Computed values

PET-OMat-S (machine-learned potential) predicts that the (001) surface of Hf2CoN2 (I4/mmm) (5.8 Å film) has a surface energy γ of 1.31 J/m^2.

MS1 gives the (110) surface of MgCN2 (I-42d) (6.3 Å film) (remark: doubtful: it includes the strain energy of another functional's geometry) a surface energy γ of 0.35 J/m^2.